Computed values

PBE0-D3(BJ)//ωB97X-D3(BJ) run on polar dissociation of an isolated InCl2(OH) molecule to InCl(OH)⁺ and Cl⁻ by electron impact (remark: not checked against measurements) finished: thermochemical threshold at 0 K = 8.06 eV
LAK on r2SCAN geometries run on amorphous InGaZnO4 of low density (4.75 g/cm³), O atom (bonded to 2 Ga and 1 Zn; 3.42 Å from the defect) at interstitial H (charge -1; as H on metal; nearest metals Ga at 1.6 Å, Zn at 2.1 Å, Ga at 3.2 Å, Zn at 3.4 Å and In at 3.7 Å) (remark: such values missed their lab check; a learned potential made the glass; usually not the lowest form at this charge) finished: ¹⁷O QCC (C_Q) = 4.27 MHz
r2SCAN on r2SCAN+rVV10 geometries run on α-cristobalite SiO2(101) surface with 4.9 single silanol groups per nm², Hf atom (in C10H18HfNO; bonded to O, N and 5 C, and to O of the surface) of the adsorbed product of the step O-Hf(C5H5)(NMe2)2* + iPrOH → O-Hf(C5H5)(NMe2)(OiPr)* + HNMe2 (earlier: HfCp(NMe2)3 binds at O-H and loses NMe2 as HNMe2), 0.61 nm⁻² coverage (remark: the product may have lower forms) finished: atoms-in-molecules (AIM) charge on Hf in the ground state = 2.40 e, Bader charge of Hf with the core hole (hole charge included) = 2.43 e, adsorbate Bader electron gain in the core-hole state (overstates charge transfer) = 0.19
rev-vdW-DF2 run on surface step TiBr4* + H* → TiBr3* + HBr* on the N/Ti-terminated (100) face of TiN (remark: this method missed its lab check; freeing the products takes more than this barrier; only an estimate, as no saddle converged; a reactant or product has no intact minimum) finished: activation energy relative to the separately adsorbed reactants = 1.90 eV
one-shot HSE06 on r2SCAN+rVV10 orbitals and geometries run on vacuum-separated Hf0.5Zr0.5O2 (011) slab containing 8 cation layers and constructed from the monoclinic structure (space group P21/c), Hf and Zr ordered in alternating planes, 2 × (O → 2 F) per face per 38 Å² surface cell (remark: not checked against measurements; the k-mesh can miss a band edge) finished: electron affinity (EA) based on the bulk conduction band edge, averaged over the top and bottom surfaces = 4.94 eV
rev-vdW-DF2 run on interstitially dissolved N in the subsurface region of NiSi(111) terminated by Ni and Si, axes b < a < c, the most weakly bound atom of an adsorbed layer of 10.4 N atoms/nm² (8 per cell), with the others left on the surface, most stable site up to 2.15 Å deep (remark: a whole plane shifted sideways, so it may depend on the slab's size; metastable, as a structure with a displaced host atom lies lower) finished: largest atomic displacement in the host lattice caused by all the cell's nitrogen atoms together = 1.25 Å, energy needed to deform the host lattice to accommodate all N atoms in the cell = 6.54 eV
optB88-vdW//r2SCAN+rVV10 run on bare tungsten(110), reaction HfCp(NMe2)3 → Hf(C5H5)(NMe2)2* + NMe2* (HfCp(NMe2)3 = (cyclopentadienyl)tris(dimethylamido)hafnium) at a full inhibitor layer of thiophene (bound by thiophene → C4H4S*; 2.7 per nm²), in-plane cell area 1.48 nm² (remark: not checked against measurements; other bonds change too) finished: saddle-point energy relative to the isolated reactants = 0.20 eV, surface reaction barrier starting from the adsorbed state = 1.34 eV, change in transition-state energy on inhibition, inhibited minus uninhibited, most favourable site on each surface = 2.43 eV, E(adsorbed products) − E(separated reactants) = -0.94 eV
rev-vdW-DF2//r2SCAN+rVV10 run on a-Al2O3 (7.2 OH/nm²), reaction O-H* + AlMe2(OiPr) → O-AlMe(OiPr)* + CH4 (AlMe2(OiPr) = isopropoxodimethylaluminium) at a full inhibitor layer of aniline (bound by aniline + OH* → C6H6N* + H2O; 4.5 per nm²), in-plane cell area 1.11 nm² (remark: not checked against measurements; one patch of a glass that a learned potential made; the slab has a lower form) finished: saddle-point energy relative to the isolated reactants = 0.98 eV, surface reaction barrier starting from the adsorbed state = 1.45 eV, change in transition-state energy on inhibition, inhibited minus uninhibited, most favourable site on each surface = 2.58 eV, energy of the separated products relative to the separated reactants = -0.90 eV
DFT-r2SCAN run on substitutional nitrogen impurity (N_O) in amorphous In-Ga-Zn-O of composition In:Ga:Zn = 2:3:1, O site with d(O–Ga) = 1.91 Å, d(O–Zn) = 1.95, 1.98 Å and d(O–In) = 2.20 Å in the defect-free cell, εF at CBM, μ = ½E(N2) and ½E(O2) (remark: a learned potential made the glass; not checked against measurements, and a related check on crystals missed; one site in one model; includes a lasting rearrangement of the glass) finished: formation energy at charge +1 = 5.36 eV
r2SCAN+rVV10 run on polar orthorhombic (Pca21) ZrO2 with Mg on 6.25% of the cation sites and compensating vacancies on 3.12% of the O sites, (111) film at 0% biaxial strain, one quasi-random Zr30Mg2O62 cell (remark: not checked against measurements) finished: ⟨ε∞⟩ = 4.89
CCSD(T)//ωB97X-D3(BJ) run on gaseous nBu, name: butyl radical (remark: not checked against measurements; the ion is at best metastable) finished: first VDE of the corresponding monoanion = 0.43 eV
ωB97M-V//ωB97X-D3(BJ) run on H atom loss from gas-phase TiHCl3⁻ to give TiCl3⁻ (remark: not checked against measurements; unsure, as CCSD(T) disagrees) finished: dissociation energy at 0 K = 2.54 eV